compound	space group	case	method	remark	result
triclinic RuSi₄P₄	P1	at 300 K	DFT-r2SCAN	-	κ_lat (a axis) 42 W m⁻¹ K⁻¹; κ_L along b 42 W m⁻¹ K⁻¹; phonon thermal conductivity parallel to c 41 W m⁻¹ K⁻¹
FeOCl-type titanium nitride iodide	-	at 300 K	r²SCAN+rVV10	-	lattice contribution to the thermal conductivity 9.7 W m⁻¹ K⁻¹; isotopically pure lattice thermal conductivity 9.8 W m⁻¹ K⁻¹; lattice thermal conductivity at a crystallite size of 100 nm 6.5 W m⁻¹ K⁻¹; lattice contribution to the thermal diffusivity 5.9 mm²/s; isochoric heat capacity Cv 1.64 MJ/(m³ K); heat-capacity-weighted phonon–phonon linewidth in per cent of frequency 2.0
orthorhombic aluminum thiophosphate	I222	at 300 K	r²SCAN+rVV10	-	κ_lat (a axis) 19 W m⁻¹ K⁻¹; κ_L along b 0.70 W m⁻¹ K⁻¹; phonon thermal conductivity parallel to c 0.97 W m⁻¹ K⁻¹
orthorhombic MnFeP₂O₈	Pmn2₁	at 300 K	r²SCAN+U	-	lattice contribution to the thermal conductivity 4.5 W m⁻¹ K⁻¹; isotopically pure lattice thermal conductivity 4.5 W m⁻¹ K⁻¹; lattice thermal conductivity at a crystallite size of 100 nm 3.3 W m⁻¹ K⁻¹; lattice contribution to the thermal diffusivity 1.9 mm²/s; isochoric heat capacity Cv 2.34 MJ/(m³ K); heat-capacity-weighted phonon–phonon linewidth in per cent of frequency 2.2
orthorhombic calcium indate	Pnma	at 300 K	DFT-r2SCAN	-	κ_lat (a axis) 2.3 W m⁻¹ K⁻¹; κ_L along b 5.6 W m⁻¹ K⁻¹; phonon thermal conductivity parallel to c 2.4 W m⁻¹ K⁻¹
BaLaCuS3	Pnma	at 600 K	r²SCAN+rVV10	-	lattice contribution to the thermal conductivity 0.97 W m⁻¹ K⁻¹; isotopically pure lattice thermal conductivity 0.97 W m⁻¹ K⁻¹; lattice thermal conductivity at a crystallite size of 100 nm 0.87 W m⁻¹ K⁻¹; lattice contribution to the thermal diffusivity 0.59 mm²/s; isochoric heat capacity Cv 1.65 MJ/(m³ K); heat-capacity-weighted phonon–phonon linewidth in per cent of frequency 6.9
tetragonal RuMnO₄	I4₁md	at 600 K	r²SCAN+U	-	κ_lat (a axis) 11 W m⁻¹ K⁻¹; κ_L along b 11 W m⁻¹ K⁻¹; phonon thermal conductivity parallel to c 15 W m⁻¹ K⁻¹
monoclinic MoCrGa₂O₆	C2/c	at 600 K	r²SCAN+U	-	κ_lat (a axis) 8.8 W m⁻¹ K⁻¹; κ_L along b 11 W m⁻¹ K⁻¹; phonon thermal conductivity parallel to c 14 W m⁻¹ K⁻¹
orthorhombic bismuth oxyfluoride	Pnma	at 300 K	r²SCAN+rVV10	-	lattice contribution to the thermal conductivity 1.9 W m⁻¹ K⁻¹; isotopically pure lattice thermal conductivity 1.9 W m⁻¹ K⁻¹; lattice thermal conductivity at a crystallite size of 100 nm 1.8 W m⁻¹ K⁻¹; lattice contribution to the thermal diffusivity 0.75 mm²/s; isochoric heat capacity Cv 2.56 MJ/(m³ K); heat-capacity-weighted phonon–phonon linewidth in per cent of frequency 5.3
hexagonal BaGeTeO₆	P6̄c2	at 600 K	DFT-r2SCAN	-	lattice contribution to the thermal conductivity 4.7 W m⁻¹ K⁻¹; isotopically pure lattice thermal conductivity 4.8 W m⁻¹ K⁻¹; lattice thermal conductivity at a crystallite size of 100 nm 3.6 W m⁻¹ K⁻¹; lattice contribution to the thermal diffusivity 1.8 mm²/s; isochoric heat capacity Cv 2.58 MJ/(m³ K); heat-capacity-weighted phonon–phonon linewidth in per cent of frequency 2.4
NaHg2O2I	P6222	at 300 K	DFT-r2SCAN	-	lattice contribution to the thermal conductivity 2.5 W m⁻¹ K⁻¹; isotopically pure lattice thermal conductivity 2.5 W m⁻¹ K⁻¹; lattice thermal conductivity at a crystallite size of 100 nm 2.0 W m⁻¹ K⁻¹; lattice contribution to the thermal diffusivity 1.5 mm²/s; isochoric heat capacity Cv 1.69 MJ/(m³ K); heat-capacity-weighted phonon–phonon linewidth in per cent of frequency 4.1
monoclinic Ru₂CoSr₆O₁₂	C2/m	at 600 K	r²SCAN+U	-	lattice contribution to the thermal conductivity 1.7 W m⁻¹ K⁻¹; isotopically pure lattice thermal conductivity 1.7 W m⁻¹ K⁻¹; lattice thermal conductivity at a crystallite size of 100 nm 1.5 W m⁻¹ K⁻¹; lattice contribution to the thermal diffusivity 0.60 mm²/s; isochoric heat capacity Cv 2.85 MJ/(m³ K); heat-capacity-weighted phonon–phonon linewidth in per cent of frequency 7.6
Ca2NiCoSi4O12	C2	at 300 K	r²SCAN+U	-	κ_lat (a axis) 6.2 W m⁻¹ K⁻¹; κ_L along b 5.4 W m⁻¹ K⁻¹; phonon thermal conductivity parallel to c 10 W m⁻¹ K⁻¹
rhombohedral PaKAs₂	R3̄m	at 600 K	r²SCAN+rVV10	-	κ_lat (a axis) 3.8 W m⁻¹ K⁻¹; κ_L along b 3.8 W m⁻¹ K⁻¹; phonon thermal conductivity parallel to c 0.91 W m⁻¹ K⁻¹
orthorhombic Sn₂CoO₅	Cmcm	at 300 K	r²SCAN+U	-	κ_lat (a axis) 7.1 W m⁻¹ K⁻¹; κ_L along b 7.2 W m⁻¹ K⁻¹; phonon thermal conductivity parallel to c 7.3 W m⁻¹ K⁻¹
CoV2S6	C2/m	at 600 K	r²SCAN+rVV10	metallic, and in good metals electrons carry most of the heat; the lattice part leaves out scattering by electrons, so may be too high	lattice contribution to the thermal conductivity 8.6 W m⁻¹ K⁻¹; isotopically pure lattice thermal conductivity 8.6 W m⁻¹ K⁻¹; lattice thermal conductivity at a crystallite size of 100 nm 5.9 W m⁻¹ K⁻¹; lattice contribution to the thermal diffusivity 3.7 mm²/s; isochoric heat capacity Cv 2.33 MJ/(m³ K); heat-capacity-weighted phonon–phonon linewidth in per cent of frequency 1.9